Simulation summary

We ran DFT-r2SCAN on Ba3Pt2Zn (space group Pnma) and found that its field gradient Vzz (Zn) is 6.63 ×10²¹ V/m², its field gradient's asymmetry (Zn) is 0.35, its quadrupole coupling size (Zn) is 19.5 MHz and its highest NQR line (Zn) is 5.73 MHz.
We ran DFT-r2SCAN on potassium hexafluororhenate(IV) (K2ReF6) (space group P-3m1) and found that its electron effective mass is 24.00 electron masses.
When NaBaLaBr6 (space group P-31c) is calculated with r2SCAN+rVV10, the distance to the next valence band is 0.00 eV.
When NbRhAl (space group P63/mmc) is calculated with DFT-r2SCAN, the mean Bader charge (Nb) is 0.76 e, the mean Bader charge (Rh) is -2.18 e and the mean Bader charge (Al) is 1.41 e.
We ran DFT-r2SCAN on NbAgZn6 (space group P4/mmm) and found that its plasma frequency is 4.89 eV, its rms Fermi velocity is 5.68 ×10⁵ m/s, its resistivity times mean free path is 13.1 ×10⁻¹⁶ Ω m², its lowest plasma frequency is 3.90 eV, its highest plasma frequency is 5.31 eV and its resistivity times mean free path along best axis is 11.6 ×10⁻¹⁶ Ω m².
We ran DFT-r2SCAN on Sr2Rh3IrSb4 (space group P-4m2) and found that its log moment slope with log volume is 4.69 and its hydrostatic bulk modulus is 103 GPa.
When TaW3 (space group P4/mmm) is calculated with DFT-r2SCAN, the volume is 16.3 Å³ per atom.
We ran DFT-r2SCAN on HfW3Fe8 (space group P3m1) and found that its magnetisation is 1.44 T and its spin polarisation at Fermi level is 39 %.
When Nb3WFe8 (space group P3m1) is calculated with DFT-r2SCAN, the states at the Fermi level is 0.80 per eV per atom.
We ran DFT-r2SCAN on Y3Al2 (space group P4/mbm) and found that its mean Bader charge (Y) is 1.26 e and its mean Bader charge (Al) is -1.88 e.
We ran DFT-r2SCAN on CaRh2IrC (space group P4/mmm) and found that its bulk modulus is 199 GPa.
We ran r2SCAN+rVV10 shifted to the HSE06 gap on RbMnScSe3 (space group Cmcm) and found that its calculated onset above band gap is 0.18 eV, its onset of direct absorption at 10 per μm is 2.87 eV, its direct absorption at 589 nm is 0.00 per μm and its efficiency of an ideal solar cell 0.5 μm thick by direct absorption is 8.0 %.